Within PET-OMat-S (machine-learned potential), La1 N4 Ta1 Zn2 in I-4m2 (at 6 GPa) is found to have a volume of 12.9 A^3/atom.
La1 Lu2 O6 Y1 in Pm (-1% uniaxial strain along [100]) was studied in revTPSS, where its volume equals 13.2 A^3/atom.
O1 S3 Tl2 Y2 in Pm was studied in MS2, where its electron band mass equals 0.64 m₀.
Within PET-MAD-S 1.6 (machine-learned potential), B1 Ga2 Sb3 in P3m1 is found to have an elastic stiffness coefficient c44 of 35.14 GPa, a ν (Hill average) of 0.240, a Vickers hardness (empirical model) of 5.746 GPa, a longitudinal wave speed cL in a polycrystal of 4.423 km/s, a transverse elastic wave velocity in the polycrystal of 2.587 km/s and an elastic Debye temperature θD of 291.7 K.